DFT results

| crystal | case | functional | remark | activation energy Ea measured from the adsorbed state [eV] | transition-state energy relative to the separated reactants [eV] |
|---|---|---|---|---|---|
| OH-terminated α-cristobalite SiO2(101) with 4.9 OH nm⁻² as single silanols | reaction O-Zr(NEtMe)3* + N2H4 → O-Zr(NEtMe)2(NHNH2)* + HNEtMe (co-reactant's ligand exchange; following O-H* + Zr(NEtMe)4 → O-Zr(NEtMe)3* + HNEtMe; the grafted Zr is bonded to one O and one OH of the surface), 1.63 nm² surface cell | rev-vdW-DF2//r²SCAN+rVV10 | r2SCAN+rVV10 missed its lab check on barriers; a barrierless path may exist; a higher saddle may lie on the way; a lower path may exist | 0.77 | -0.15 |